First-principles data

compound & case & functional & remark & lower limit of log10 of the uptake rate on hydroxylated Si over that on HfO2 (250 °C) & upper limit of log10 of the uptake rate on hydroxylated Si over that on HfO2 (250 °C) \\
\hline
Si(100)-(2×1), with one OH and one H on each dimer, and every OH on the same side of the row versus amorphous HfO2 with 6.7 OH per nm² & initial uptake of MoO2Cl2 after the inhibitor butanethiol (100 Pa; a full layer wherever it stays), under 10 Pa of precursor & transition-state theory on rev-vdW-DF2//r2SCAN+rVV10 (no better than guessing on published processes) & this method missed its lab check on sticking probabilities; first steps on ideal surfaces, not a film's selectivity; one patch of a glass that a learned potential made; the limits are for a further step that takes 1 s or no time; this approach missed its lab check on selectivity & -2.6 & 1.2 \\